Calculated properties

[PET-OMat-S (machine-learned potential)] wurtzite CdSe (P63mc), -0.5% biaxial strain in the (0001) plane: elastic strain energy = 0.378 meV/atom, average in-plane normal stress (+ tensile, − compressive) = -0.406 GPa